## amine-functionalized monoclinic HfO2(001) bearing 3.8 bridging NH2 and 3.8 bridging OH groups per square nanometer, reaction N-H* + Hf(NMe2)4 → N-Hf(NMe2)3* + HNMe2 (Hf(NMe2)4 = tetrakis(dimethylamido)hafnium), lateral cell area 1.06 nm², under 10 Pa of gas
transition-state theory on optB88-vdW//r²SCAN+rVV10 results
remark: r2SCAN+rVV10 missed its lab check on sticking probabilities; crowded by its periodic images; the slab has a lower form; with estimated vibrations
common logarithm of the net per-site reaction rate in s⁻¹ at 150 °C, competition from other reactions ignored: 2.3
common logarithm of the net per-site reaction rate in s⁻¹ at 250 °C, competition from other reactions ignored: 0.7
common logarithm of the net per-site reaction rate in s⁻¹ at 350 °C, competition from other reactions ignored: -0.4
common logarithm of the net per-site reaction rate in s⁻¹ at 450 °C, competition from other reactions ignored: -1.1

## W(110) with a (2×1) overlayer of 0.5 ML O in threefold hollow sites, tetrakis(dimethylamido)hafnium adsorbed on a full inhibitor layer of (dimethylamino)trimethylsilane (bound by SiMe3(NMe2) → SiC3H9* + C2H6N*; 1.2 per nm²), less one molecule per cell,, simulation cell cross-section 1.70 nm²
optB88-vdW//r²SCAN+rVV10 results
remark: not checked against measurements
molecular ΔE_ads (negative for binding): -2.67 eV

## TiN (100), bare, reaction MoO2Cl2 → MoO2Cl* + Cl* at a full inhibitor layer of CF3C2H4SH (bound by CF3C2H4SH → C3H4SF3* + ½ H2; 5.6 per nm²), lateral cell area 1.78 nm², under 10 Pa of gas
transition-state theory on rev-vdW-DF2//r²SCAN+rVV10 results
remark: not checked against measurements; from a constrained structure, not a true saddle; its electronic state is in doubt; the top may be a constrained point on the way into the layer; with estimated vibrations
lg(k/s⁻¹) for the reaction starting from the adsorbed state, 400 °C: -17.5

## amorphous SiO2 surface bearing 4.1 OH groups per nm², bis(hexafluoroacetylacetonato)copper adsorbed, simulation cell cross-section 2.90 nm²
transition-state theory on ωB97M-V//r²SCAN+rVV10 results
remark: not checked against measurements; one patch of a glass that a learned potential made; the slab has a lower form
Arrhenius desorption activation energy of the intact molecule at 250 °C: 1.33 eV
log10 k_des (k_des in s⁻¹) for desorption of the intact molecule at 150 °C: 2.7
log10 k_des (k_des in s⁻¹) for desorption of the intact molecule at 250 °C: 5.8
log10 k_des (k_des in s⁻¹) for desorption of the intact molecule at 350 °C: 7.8
log10 k_des (k_des in s⁻¹) for desorption of the intact molecule at 450 °C: 9.3

## bare Cu(111) surface, reaction AlH3(NMe3) → AlH3* + NMe3* (AlH3(NMe3) = trihydrido(trimethylamine)aluminium) at a full inhibitor layer of butanethiol (bound by BuSH → C4H9S* + ½ H2; 6.1 per nm²), less one molecule per cell,, lateral cell area 1.48 nm², under 10 Pa of gas
transition-state theory on r²SCAN+rVV10 results
remark: not checked against measurements; a higher saddle may lie on the way; from a constrained structure, not a true saddle; the top may be a constrained point on the way into the layer; with estimated vibrations
log10 of the prefactor of the reaction from the adsorbed state in s⁻¹ at 250 °C: 12.1
lg(k/s⁻¹) for the reaction starting from the adsorbed state, 250 °C: 9.3

## bare Ru(0001), inhibitor layer of imidazole (bound by imidazole → C3H3N2* + ½ H2), 1.57 nm² cell, 0.6 molecules per nm²
r²SCAN+rVV10 results
remark: this form may be reached only by further steps
projected vdW area of the molecules per unit surface area, overlaps counted once: 0.17
widest opening diameter: 9.7 Å
mean height of the topmost atoms of the molecules above the surface: 2.6 Å